DFT results

When B11 AgTi is calculated with HSE06, the DOS within ~0.4 eV of EF is 0.308 states/eV per atom.

When orthorhombic intermetallic Sr2Bi3 (space group #71) is calculated with MS0 (remark: doubtful: it includes the strain energy of another functional's geometry), the ΔEf is -0.75 eV per atom.

When a Rh-for-Co substitution (RhCo) in cubic ThCoSb (thorium cobalt antimonide) (space group #216) (1-in-8 replacement) is calculated with r2SCAN+rVV10, the calculated largest energy gap near the Fermi level is 0.741 eV and the calculated electronic gap between occupied and empty levels is 0.741 eV.

We ran PET-MAD-S 1.6+D3(BJ) (machine-learned potential) on tetragonal Rb2TeBr4I2 (space group #87) and found that its G_VRH is 4.82 GPa, its aggregate Young's modulus Y (VRH) is 12.91 GPa, its C11 is 22.37 GPa, its C12 is 4.73 GPa, its C13 is 10.72 GPa and its C33 is 24.66 GPa.